Computed values

mBEEF run on InAlPSb (P3m1), (11-20) surface, 10.6 Å film finished: valence band maximum below the vacuum level = 5.11 eV
HSE06 run on D0c Pt3Al, Au replacing Al (Au_Al), 1 in 8 finished: electronic density of states near the Fermi level (within about 0.4 eV) = 0.535 states/eV per atom
HSE06 run on tetragonal Ba-Mg-Zn compound Ba3Mg2Zn (P4/mmm, No. 123), neutral Ba on the Mg site (Ba_Mg), 24-atom cell finished: electronic density of states near the Fermi level (within about 0.4 eV) = 0.802 states/eV per atom
r2SCAN+rVV10 run on Co6Ni3Cu (Amm2) finished: electronic density of states near the Fermi level (within about 0.4 eV) = 0.767 states/eV per atom, electron spin polarization in an energy window around EF = -63.94 %, maximum local spin moment = 1.990 μ_B
HISS run on K2NaCdF6 (I4/m) (remark: doubtful: the average over energy may be far from the value at the Fermi level itself, and can even change the other way) finished: electronic density of states near the Fermi level (within about 0.2 eV) = 0.837 states/eV per atom
PBEsol run on trigonal KAg3CdC6N6 (P312, No. 149), neutral H at an interstitial site (H_i), 34-atom cell (remark: doubtful: the cell isn't fully relaxed) finished: total spin magnetic moment of the cell = 0.999 μ_B, maximum local spin moment = 0.183 μ_B
PBEsol run on tetragonal titanium palladium germanide (Ti2Pd9Ge) (P4/mmm, No. 123), Au replacing Pd (Au_Pd) (site 3 of 4), 1 in 36 finished: substitution energy = 0.37 eV
BEEF-vdW run on cubic barium calcium iron oxide (Ba2CaFeO6) (Fm-3m, No. 225), (110) face, 11.5 Å film (remark: doubtful: it includes the strain energy of another functional's geometry) finished: surface formation energy = 1.10 J/m2
r2SCAN run on orthorhombic tantalum niobium silicide (TaNbSi) (Fmmm, No. 69) finished: calculated band gap Eg = 0.00 eV
HSE06 run on Ca3Pd8Au (Cm), neutral Ca vacancy (next to 3 Au, 1 Ca and 12 Pd), 36-atom cell, from the pure elements (remark: doubtful: it includes the strain energy of another functional's geometry) finished: formation energy E_f = 4.04 eV
r2SCAN run on orthorhombic Au-Ag-Al compound Au8Ag3Al2 (Cmmm, No. 65), Si replacing Al (Si_Al), 1 in 4 finished: lattice parameter a = 7.643 angstrom, cell parameter along the b axis = 15.00 angstrom, lattice constant c = 4.187 angstrom, avg. dopant–NN distance (8 neighbors) = 2.570 angstrom, change in average atomic volume = 0.377 %
RPA@r2SCAN run on orthorhombic magnesium gallium aluminum oxide (MgGaAlO4) (Imma, No. 74) (remark: doubtful: it includes the strain energy of another functional's geometry) finished: formation energy = -2.89 eV per atom
PBEsol run on Ta-W-Ru compound Ta5W4Ru, slab cut parallel to the (110) plane, about 9 Å thick, with Cu for the outermost Ru finished: mean nearest-neighbour distance = 2.685 angstrom, thickness between the outermost atoms = 6.740 angstrom, first-neighbor distance from a substitutional site to the film's host atoms = 2.640 angstrom
r2SCAN run on 6R-calcium disilicide, neutral Ca monovacancy (V_Ca), 24-atom cell (remark: doubtful) finished: electronic density of states near the Fermi level (within about 0.4 eV) = 0.170 states/eV per atom
MACE-MPA-0 (machine-learned potential) run on tetragonal Ti-Mo-Al compound Ti2MoAl (P4/mmm, No. 123) finished: C44 = 72.27 GPa, Poisson's ratio (Voigt–Reuss–Hill average) = 0.284, polycrystalline P-wave velocity = 6.434 km s⁻¹, polycrystalline shear wave velocity = 3.535 km s⁻¹, θD^el = 462.5 K
GAM run on Rh3Ga2Al2 (R-3m), (0001) surface, 20.2 Å film finished: work function φ = 4.45 eV